Computed values

Formula & Space group & Case & Theory & Remark & Result \\
\hline
cubic Li$_{3}$In(110) slab & Fm$\bar{3}$m, No. 225 & 9.4-Å-thick slab & MACE-MPA-0 (machine-learned potential) & - & surface energy 0.54 J/m2 \\
hexagonal TaWCo$_{6}$ & P$\bar{6}$m2, No. 187 & - & vdW-DF2 & - & density of states within about 0.4 eV of the Fermi level 0.897 states/eV per atom \\
Pb4TeS3 & Pm-3m & - & revTPSS & doubtful: the cell and its end members may not have kept one structure & energy of mixing from PbTe and PbS in the Fm-3m structure 73.27 meV/atom \\
monoclinic TiVGeSi$_{3}$(100) slab & C2, No. 5 & 8.3-Å-thick slab & WC & doubtful: it includes the strain energy of another functional's geometry & surface energy 2.01 J/m2 \\
tetragonal YPtZn(110) slab & I4mm, No. 107 & 9.9-Å-thick slab & revPBE & - & density of states within about 0.2 eV of the Fermi level 0.441 states/eV per atom \\
trigonal ZrV$_{2}$CN$_{2}$ & P3m1, No. 156 & - & PET-OMat-S (machine-learned potential) & - & volume 10.1 Å³/atom \\
monoclinic Ge$_{13}$Si$_{3}$ & Cm, No. 8 & neutral interstitial Li atom, 32-atom supercell & r²SCAN & - & calculated widest gap near the Fermi level 0.453 eV; calculated gap between filled and empty levels 0.000 eV \\
Mg3ZnO4 & Pm-3m & neutral Zn vacancy, 32-atom cell & GGA-PBE & - & net spin moment of the cell 1.934 μB; largest spin moment on one atom 0.134 μB \\